Calculated properties

At the PW91 level, a sheet of InS (on the lattice of InSe) shows a calculated smallest direct gap of 1.112 eV.
At the GGA-PBE level, monoclinic GaInSc2S6 (space group Cm, monoclinic) (+2% biaxial strain in the (001) plane, other dimensions held) shows a calculated smallest direct gap of 1.774 eV.
According to GGA-PBEsol, trigonal ScBN2 (space group P3m1, trigonal) (at 4 GPa) has a calculated smallest direct gap of 1.823 eV.
At the PBE+SOC level, orthorhombic HgCdPBr (space group Pmm2, orthorhombic) (at 6 GPa) shows a calculated smallest direct gap of 1.409 eV.